DFT results

[r2SCAN+rVV10] InS3Sm [R3c, no. 161]: bulk modulus = 72 GPa
[r²SCAN] EuPm2 [I4/mmm, no. 139]: bulk modulus = 26 GPa
[r2SCAN+rVV10] Sn3Ge [P-4m2]: bulk modulus = 50 GPa
[GGA-PBEsol] YTa3N6 [P21/m]: bulk modulus = 257 GPa